## CoHf2 (I4/mcm)
r2SCAN results
bulk modulus: 131 GPa

## Ti3Hf2N4(10-12) surface (P-3m1)
r2SCAN results
electron work function: 2.84 eV